DFT results

compound & case & functional & remark & result \\
\hline
a free-standing (111) film of 5 cation layers cut from polar orthorhombic (Pca21) HfO2 & polar axis c, with 3 H2O taken up on each face per 45 Å² cell & r2SCAN+rVV10 & not checked against measurements & mean cation Bader charge in cation layer 1 (counted from the polarization's positive face) 2.66 e; mean cation Bader charge in cation layer 2 (counted from the polarization's positive face) 2.66 e; mean cation Bader charge in cation layer 3 (counted from the polarization's positive face) 2.66 e; mean cation Bader charge in cation layer 4 (counted from the polarization's positive face) 2.66 e; mean cation Bader charge in cation layer 5 (counted from the polarization's positive face) 2.67 e \\
free-standing (001) slab of monoclinic (P21/c) ZrO$_{2}$ with 6 cation layers & surface cell: 2 × 1, adsorbates: none & r2SCAN+rVV10 & not checked against measurements & mean cation Bader charge in cation layer 1 (counted from the surface, mean of both faces) 2.59 e; mean cation Bader charge in cation layer 2 (counted from the surface, mean of both faces) 2.67 e; mean cation Bader charge in cation layer 3 (counted from the surface, mean of both faces) 2.67 e \\
freestanding Hf$_{0.5}$Zr$_{0.5}$O$_{2}$ membrane with (010) faces and 6 cation layers, derived from the polar oIII polymorph (Pca2_1) & P along c, Hf and Zr ordered on alternate planes, F substituted for 2 O per 27 Å² on each face, 2 F per O removed & r2SCAN+rVV10 & not checked against measurements; it may have no barrier to the lower form; only metastable & mean cation Bader charge in cation layer 1 (counted from the surface, mean of both faces) 2.76 e; mean cation Bader charge in cation layer 2 (counted from the surface, mean of both faces) 2.68 e; mean cation Bader charge in cation layer 3 (counted from the surface, mean of both faces) 2.67 e \\